At the r2SCAN level, tetragonal MgY₂Au (P4/mmm) shows a density of electronic states g(E) within roughly 0.2 eV on either side of the Fermi level of 0.748 states/eV per atom and a mean Fermi speed of 3.861 10⁵ m/s.

At the PBEsol level, the (010) surface of monoclinic La₆P₅S (C2/m) (12.6 Å thick film) shows a density of electronic states g(E) within roughly 0.2 eV on either side of the Fermi level of 0.290 states/eV per atom.

At the HISS level, a slab model of the (101) surface of Ta₃WMn₂ (roughly 12 Å in thickness, a {310} face of the cubic parent, outermost manganese substituted with chromium) shows a density of electronic states g(E) within roughly 0.2 eV on either side of the Fermi level of 0.349 states/eV per atom, a spin polarization around the Fermi energy of 26.32 % and a maximum spin magnetic moment on a single atom of 3.589 μB.

According to rev-vdW-DF2, a slab model of the (110) surface of Ba₂MgAu (thickness: approx. 8 Å, indexing: ordered cell, substitution: Cu for outermost Au) has a density of electronic states g(E) within roughly 0.2 eV on either side of the Fermi level of 1.152 states/eV per atom.

According to HSE06, the (010) surface of monoclinic ordered CoSn₀.₅Ge₀.₅ (P2₁/c) (9.4 Å thick film) has a density of electronic states g(E) within roughly 0.2 eV on either side of the Fermi level of 0.356 states/eV per atom.

According to HSE06, orthorhombic PdAu (Pmma) has a density of electronic states g(E) within roughly 0.2 eV on either side of the Fermi level of 0.363 states/eV per atom and a mean Fermi speed of 5.936 10⁵ m/s.

At the PBEsol level, the (100) surface of monoclinic PtPd₂Ag₆ (C2/m) (16.9 Å thick film) shows a density of electronic states g(E) within roughly 0.2 eV on either side of the Fermi level of 0.324 states/eV per atom.

According to r2SCAN, the (101) surface of tetragonal Ca₃Ag₂Zn (P4/mmm) (10.3 Å thick film) has a density of electronic states g(E) within roughly 0.2 eV on either side of the Fermi level of 0.668 states/eV per atom.

At the optB88-vdW level, a slab model of the (112̄0) surface of Zr₂WVC₄ (ca. 8 Å thick) shows a density of electronic states g(E) within roughly 0.2 eV on either side of the Fermi level of 0.408 states/eV per atom.

At the r2SCAN level, a slab model of the (010) surface of Ta₅Ru (approx. thickness: 14 Å, orientation: {110} (parent cubic basis)) shows a density of electronic states g(E) within roughly 0.2 eV on either side of the Fermi level of 0.849 states/eV per atom.

At the r2SCAN+SOC level, the (100) surface of tetragonal TiCuSb (I4/mmm) (11.6 Å thick film) shows a density of electronic states g(E) within roughly 0.2 eV on either side of the Fermi level of 0.562 states/eV per atom.

According to HISS, a slab model of the (112̄0) surface of TaWC₂ (thickness of about 7 Å, with substitution of the outermost Ta by Mo) has a density of electronic states g(E) within roughly 0.2 eV on either side of the Fermi level of 0.383 states/eV per atom.